DFT results

silicon (001) surface with an additional 1 phosphorus and 1 hydrogen atoms (geometry 06139f) by PBEsol => energy from the start -0.81 eV
HfO2: polar orthorhombic HfO2 with 2 H added, in charge state +2, structure 782548 by r²SCAN => energy from the start -0.81 eV
BN: monolayer hexagonal BN with 1 C and 1 O added, and 3 B removed, structure ea5308 by r²SCAN => energy from the start -1.25 eV
AlN: AlN with 2 O added and 3 N removed, in charge state +2, structure f0d796 by PBEsol => energy from the start -1.21 eV
SiC: 4H-SiC with 2 N and 1 Si added, structure d43500 by PBEsol => energy from the start -0.75 eV
SiO2: α-quartz with 2 C, 1 N and 1 H added, and 2 Si removed, structure e9a594 by PBEsol => energy from the start -0.17 eV
ZrO2: monoclinic ZrO2 with 2 O, 1 Si and 1 H added, and 1 Zr removed, in charge state −1, structure e9d1ff by r²SCAN => energy from the start 0.03 eV
WSe2: monolayer WSe2 with 2 Nb added, and 1 Se and 2 W removed, structure 6375b6 by PBEsol => energy from the start -3.61 eV